{"compound": "wurtzite AlN", "space_group": "P6_3mc", "system": "S on the N site next to Ca on the Al site, charge +1, spin 1/2, about Cs symmetry, nucleus: N with 3 Al at 1.83 to 1.85 Å and 1 Ca at 2.16 Å, 3.78 Å from the atom with the most spin, mean of 2 alike", "method": "hybrid DFT (HSE06)", "isotropic ¹⁴N hyperfine coupling a [MHz]": 0.70, "axial ¹⁴N hyperfine coupling b (A∥ = a + 2b) [MHz]": 1.16, "quadrupole coupling eQVzz/h of ¹⁴N [MHz]": -1.16, "field-gradient asymmetry η": 0.27, "net spin on the atom (in its Voronoi cell) [electrons]": 0.022, "net p spin on the atom (in its PAW sphere) [electrons]": 0.015}
{"compound": "BN", "space_group": "F-43m", "system": "Si on B's site next to a vacancy of B, charge -1, spin 1/2, about Cs symmetry, nucleus: N with 3 B at 1.47 to 1.48 Å, 2.8 Å from the atom with the most spin, mean of 2 alike", "method": "hybrid DFT (HSE06)", "isotropic ¹⁴N hyperfine coupling a [MHz]": 5.32, "axial ¹⁴N hyperfine coupling b (A∥ = a + 2b) [MHz]": 2.27, "quadrupole coupling eQVzz/h of ¹⁴N [MHz]": -3.05, "field-gradient asymmetry η": 0.06, "net spin on the atom (in its Voronoi cell) [electrons]": 0.038, "net s spin on the atom (in its PAW sphere) [electrons]": 0.002}
{"compound": "α-GaN", "system": "Ca on the Ga site next to As on the N site, charge 0, spin 1/2, about C3v symmetry, nucleus: N with 4 Ga at 1.94 to 1.97 Å, 3.18 Å from the atom with the most spin, mean of 3 alike", "method": "PBEsol on HSE06 geometries", "isotropic ¹⁴N hyperfine coupling a [MHz]": 6.35, "axial ¹⁴N hyperfine coupling b (A∥ = a + 2b) [MHz]": 3.14, "quadrupole coupling eQVzz/h of ¹⁴N [MHz]": 0.49, "net spin on the atom (in its Voronoi cell) [electrons]": 0.062}